We ran DFT-LDA on ZrMoN [P4/nmm, #129] and found that its formation energy from the elements is -1.44 eV per atom.